Simulation summary

Within rigid-ion Morse (force field), a sheet of SnGeO4 (-0.8% uniaxial strain along a shortest lattice vector) (remark: without LO-TO splitting) is found to have a highest-frequency Γ mode without LO–TO splitting of 797 1/cm.
monoclinic ordered Ge0.5Si0.5O2 (P2, monoclinic) (ε = -1.5% along [001], all other strain components zero) was studied in mBJ (remark: doubtful), where its reciprocal of the direction-averaged inverse hole effective mass equals 5.629 m0.
Within PBEsol, rhombohedral LaSc2LuO6 (R3, rhombohedral) is found to have a lowest zone-center optical phonon frequency (negative if imaginary) of 111.8 1/cm.
Within PBEsol, Cs2AgYCl6 (Fm-3m) is found to have a static relative permittivity of 11.2.
Within r2SCAN, tetragonal ordered Ga0.5Al0.5N (P4/mmm, tetragonal) is found to have a formation enthalpy of -0.78 eV atom⁻¹.
Within PBEsol, Ba2SrTi3O9 (Cmmm) (-3% biaxial strain in the (001) plane) is found to have an electron effective mass of 0.55 m0.
Within HSE06@PBE, Ga2PAs (P3m1) is found to have a computed minimum direct band gap of 1.623 eV. Experimentally, GaP0.5As0.5 (alloy, F-43m) has a smallest direct gap of 2.04 eV (polycrystal, 1e+17 carriers per cm³, 300 K, electroreflectance).
monoclinic ordered W0.5Mo0.5Si2 (C2/m, monoclinic) (+1% (001) biaxial strain) was studied in PET-OMAD-S (machine-learned potential), where its cell volume per atom equals 13.5 Å3/atom.